Computed values

* SrF2(110)/ScAlO3(001) interface, coincidence cell 2: r²SCAN+rVV10 work of separation 1.07 J/m², shortest distance across 2.01 Å, interface dipole -2.24 eV
* RuO2(100)/V2AlC(0001) interface, coincidence cell 2: r²SCAN+rVV10 work of separation 5.53 J/m², shortest distance across 1.93 Å, contact potential 0.880 eV